1. CaCo<sub>5</sub> intermetallic in P6/mmm, strained +2.4% in shear between [11-20] and [1-100]: PBEsol magnetic moment per atom 1.29 Bohr magnetons per atom